1. reaction Rh(C2H4)2(acac)* → Rh(C2H4)(acac)* + C2H4* on Rh(100), acac: acetylacetonate: r2SCAN+rVV10//rev-vdW-DF2 (remark: the same calculation in rev-vdW-DF2 missed its lab check; DFT didn't follow the whole path) energy barrier for the surface reaction from the adsorbed initial state 0.16 eV, apparent activation energy relative to the gas-phase reactant -3.58 eV